According to r2SCAN, an O vacancy with 2 N in place of 2 O beside it near the interface of monoclinic HfO2(001) on amorphous SiO2 (z = 0.7 Å into m-HfO₂, with z = 0 at interface 1) (remark: one site in one model; shallow levels aren't counted; involves a charge at which two N have bonded as N2 or its anion; the defect moves or rebonds away from this site; a nearby site is lower; a lower state of another sort isn't counted; includes a wider rearrangement of the stack) has a favoured charge state with the Fermi level at the valence band edge of monoclinic HfO₂ of 5 e and a defect charge state favoured when the Fermi level sits at the conduction-band minimum of m-HfO₂ of -2 e.